DFT results

| crystal | system | theory | remark | electron affinity [eV] |
|---|---|---|---|---|
| GeSb2S4 | isolated sheet | DFT (PBE) | doubtful | 5.00 |
| ordered BiSbSe0.5Te2.5 | isolated sheet, uniaxial Δa/a0 = +1.5%, with a the shortest lattice vector | DFT (PBEsol) | - | 4.61 |
| MnBi2S4 | isolated sheet | HSE06 hybrid DFT | - | 4.57 |
| BiSb3Se2Te4 | isolated sheet, +1% equibiaxial in-plane strain | HSE06@PBE | - | 4.44 |
| GeSe | isolated sheet | HSE06@PBE | - | 3.15 |
| PbI2 | isolated sheet | PW91 | - | 3.93 |
| Bi2S3 | isolated sheet, -2% equibiaxial in-plane strain | r2SCAN meta-GGA | - | 4.95 |
| ordered Hf0.5Zr0.5Se2 | isolated sheet, uniaxial strain of -2.4% in the sheet plane, transverse to the shortest primitive vector | HSEsol | - | 5.07 |
| InS | isolated sheet, lattice fixed to that of InSe | DFT (PBEsol) | - | 4.95 |
| PbAsSe | sheet | DFT (PBEsol) | - | 4.90 |
| TeI | isolated sheet, -0.75% equibiaxial in-plane strain | PBE+D3 | - | 4.31 |
| SnCdSe2 | isolated sheet, uniaxial Δa/a0 = +0.75%, with a the shortest lattice vector | HSE06@PBE | doubtful | 3.86 |
| MoTe2 | sheet | DFT (PBE) | - | 3.81 |
| FeCl3 | isolated sheet | revTPSS | - | 6.44 |
| ordered AlTe0.25Se0.5S0.25 | isolated sheet, uniaxial strain of +1% in the sheet plane, transverse to the shortest primitive vector | DFT (PBEsol) | doubtful | 3.87 |
| As2Se3 | isolated sheet, uniaxial Δa/a0 = -1.2%, with a the shortest lattice vector | DFT-LDA | - | 4.42 |
| Mo2SeTe3 | sheet, +1% uniaxial strain along a shortest lattice vector, other dimensions held | DFT (PBEsol) | doubtful | 4.04 |
| HfZrN2Br2 | sheet, +6% uniaxial strain in its plane, at right angles to a shortest lattice vector | DFT-LDA | - | 4.78 |
| WSeTe | isolated sheet | DFT-LDA | - | 3.67 |
| WMoS4 | sheet, +0.75% biaxial strain in its plane | TPSS | - | 4.28 |
| SnSe | sheet, -2% biaxial strain in its plane | PW91 | - | 3.46 |
| AsSbSe2Te | isolated sheet | DFT (PBEsol) | doubtful | 4.49 |
| SnO | isolated sheet | TPSS | - | 2.68 |
| LiBiBr4 | sheet, +0.5% biaxial strain in its plane | DFT (PBE) | - | 4.59 |